CaBe2Ge2-type Ni2PrAs2 was studied in PBEsol, Reuss's bound at 300 K, where its Reuss-averaged bulk modulus at 300 K (PBEsol) equals 127 GPa.